compound  symmetry  case  functional  remark  result
cubic gallium(III) phosphide  -  substitutional Ge impurity at the P site  HSE  not checked against measurements  zero phonon line (electron capture at charge 0) 1.86 eV; relaxation energy (electron capture at charge 0) 0.25 eV; mean phonon energy (electron capture at charge 0) 33 meV; lower bound on the Huang Rhys factor (electron capture at charge 0) 7.8; classical barrier to nonradiative capture (electron capture at charge 0) 2.54 eV; emission peak if radiative (electron capture at charge 0) 1.60 eV
zinc-blende aluminium phosphide  F-43m  interstitial W atom  r²SCAN with HSE06 band edges  a lower state may be missing; spin-orbit coupling matters here, and is left out; less sure for a partly filled d or f shell  transition level above valence band (+2/+1) 0.75 eV; transition level below conduction band (+2/+1) 1.54 eV; transition level above valence band (+1/0) 1.35 eV; transition level below conduction band (+1/0) 0.93 eV
gaseous MoBr3Cl  -  -  PBE0-D3(BJ)//ωB97X-D3(BJ)  the singlet is spin-contaminated, so the true gap may be twice this  energy of the singlet relative to the triplet 34.7 kJ/mol
ordered Hf0.5Zr0.5O2  Pc  substitutional La impurity at the Zr site, polar orthorhombic phase, Hf and Zr in alternate (001) planes, charge +2, spin 3/2, about C1 symmetry, nucleus: O with 2 Hf at 2.09 to 2.32 Å, 1 Zr at 2.26 Å and 1 O at 2.29 Å, 2.81 Å from the atom with the most spin  HSE  a lower, rearranged state exists; the ground state is unsure; the defect's images may have set the spin's place  principal ¹⁷O hyperfine value (smallest in size) 13.1 MHz; principal ¹⁷O hyperfine value (middle in size) 13.8 MHz; principal ¹⁷O hyperfine value (largest in size) -77.1 MHz; core-polarization part of the isotropic ¹⁷O hyperfine coupling 26.0 MHz
brookite TiO2:Ca (1 Ca_Ti + 1 V_O per 16 f.u.)  -  relaxed to zero stress, lowest-energy configuration sampled  r²SCAN+rVV10  this method missed its lab check; the rutile cell can't hold a distortion that may lower it; these methods wrongly put other TiO2 phases below rutile; the brookite cell's phonons weren't tested  energy relative to the rutile phase -43.1 meV per formula unit
copper (Cu)  Fm-3m  (111) cleavage through a layer of substitutional Nb on Cu sites, Nb areal density 4.52 nm⁻², i.e. 1 per 4 in-plane primitive cells, uncharged cell, interlayer spacing 2.06 Å at the cut  r²SCAN+rVV10 on r²SCAN geometries  the same calculation in r2SCAN missed its lab check  change in the relaxed work of separation per Nb atom (its segregation energy from the crystal to the new surface, negative if it embrittles) -0.16 eV; relative change in the relaxed work of separation (from the pure crystal's) -3.0 %
aluminium (Al)  Fm-3m  substitutional Au on the Al site at the (111) intrinsic stacking fault  r²SCAN (VASP)  this method missed its lab check  change in the fault energy per 1% of sites (estimated for a dilute random solution) 3.0 mJ/m²
InGaZnO4 in the amorphous state  -  O atom (bonded to 2 Ga and 1 Zn; 2.76 Å from the defect) at an O vacancy holding one H (charge -1; as H on metal; the missing O was bonded to 2 Ga and 1 Zn; nearest metals Ga at 1.9 Å, Zn at 2.5 Å, Ga at 2.9 Å, Ga at 3.1 Å and In at 3.6 Å)  r²SCAN  such values missed their lab check; a learned potential made the glass; metals trap two of the electrons, and in HSE06 such forms are almost never as stable as charge +1; includes a lasting rearrangement of the glass  quadrupole coupling C_Q of ¹⁷O 5.49 MHz; field-gradient asymmetry η 0.07